[DFT (r2SCAN)] Ca2CoC2N2 in Ibam: DOS near EF (about ±0.4 eV) = 0.278 states/eV per atom
[DFT (r2SCAN)] Ca₂Rh₃PtSn₄ in P-4m2, neutral Rh vacancy (VRh) (5-fold site), supercell of 30 atoms: DOS near EF (about ±0.4 eV) = 0.525 states/eV per atom
[DFT-LDA] NbRuRhPt in Pmmm, neutral Ru vacancy (VRu), supercell of 32 atoms: DOS near EF (about ±0.4 eV) = 0.643 states/eV per atom
[v2-sregTM] La₂AuAl₇ in C222, Sn at the Al position (SnAl) (site 5 of 5), 1 of 21 replaced: DOS near EF (about ±0.4 eV) = 0.397 states/eV per atom
[DFT (PBEsol)] La2AuCu4Sn3 in C222, Fe substituting for Cu (site 1 of 3), 1 in 12: DOS near EF (about ±0.4 eV) = 0.517 states/eV per atom, spin polarisation near the Fermi level = -7.82 %, total spin magnetic moment of the cell = 2.345 Bohr magnetons, largest on-site spin moment = 2.263 Bohr magnetons
[DFT (PBEsol)] LuFe4Al8 in I4/mmm, neutral Al vacancy (12-fold site), 26-atom cell: DOS near EF (about ±0.4 eV) = 0.651 states/eV per atom, spin polarisation near the Fermi level = -22.87 %, total spin magnetic moment of the cell = 10.23 Bohr magnetons, largest on-site spin moment = 1.436 Bohr magnetons
[DFT (PBEsol)] Cu5SnAs in P4/mmm, P substituting for As, 1 in 4: DOS near EF (about ±0.4 eV) = 0.264 states/eV per atom
[rev-vdW-DF2] W₂Ru₄IrPt in Amm2: DOS near EF (about ±0.4 eV) = 0.585 states/eV per atom